Simulation summary

Q: What does HSE06 give for a (10-10)-oriented MgHf<sub>2</sub>Pt<sub>4</sub>Zn surface (No. 166) (6.5 Å thick film)?
A: The calculated band gap is 0.0 eV.

Task: estimate the HSE06 result for a (010)-oriented Ag<sub>2</sub>In surface (No. 62) (4.2 Å thick film).
Answer: calculated band gap 0.0 eV

Q: What does HSE06 give for a (10-10)-oriented Pd<sub>3</sub>In surface (No. 194) (9.8 Å thick film)?
A: The calculated band gap is 0.0 eV.

Task: estimate the PBEsol result for RbZnInAs2 (C2/m).
Answer: calculated band gap 0.4 eV

Q: What does HSE06 give for Nb<sub>2</sub>TaW<sub>6</sub> (No. 12)?
A: The calculated band gap is 0.0 eV.

Task: estimate the r2SCAN result for a (110)-oriented Ba<sub>2</sub>AuSb surface (No. 225) (8.6 Å thick film).
Answer: calculated band gap 0.6 eV

Q: What does LAK give for a (100)-oriented Mg<sub>2</sub>AgGaS<sub>4</sub> surface (No. 121) (14.2 Å thick film)?
A: The calculated band gap is 2.1 eV.

Task: estimate the HSE06 result for a (11-20)-oriented indium monobismuthide surface (No. 187) (5.1 Å thick film).
Answer: calculated band gap 0.0 eV

Task: estimate the HSE06 result for a slab cut parallel to the (110) plane of SrZrPt<sub>2</sub> (thickness: approx. 10 Å, indexing: ordered cell).
Answer: calculated band gap 0.0 eV

Q: What does HSE06 give for a (010)-oriented LaCuO<sub>3</sub> surface (No. 40) (19.0 Å thick film)?
A: The calculated band gap is 2.0 eV.

Task: estimate the MS0 result for Mg<sub>3</sub>Zn<sub>5</sub>S<sub>3</sub>O<sub>2</sub>SeTe<sub>2</sub> (No. 25).
Answer: calculated band gap 0.0 eV

Task: estimate the rev-vdW-DF2 result for a (110)-oriented V<sub>8</sub>Au surface (No. 139) (6.3 Å thick film).
Answer: calculated band gap 0.0 eV

Task: estimate the TM result for uranium boron carbide (No. 63).
Answer: calculated band gap 0.0 eV

Q: What does r2SCAN give for a (100)-oriented Ba<sub>2</sub>Fe<sub>2</sub>OSe<sub>2</sub>F<sub>2</sub> surface (No. 139) (6.2 Å thick film)?
A: The calculated band gap is 0.0 eV.

Task: estimate the PBEsol result for a (100)-oriented ZrTiGe<sub>2</sub>O<sub>8</sub> surface (No. 35) (9.6 Å thick film).
Answer: calculated band gap 1.1 eV

Task: estimate the HSE06 result for a (110)-oriented LiLuNiGe surface (No. 216) (8.7 Å thick film).
Answer: calculated band gap 0.0 eV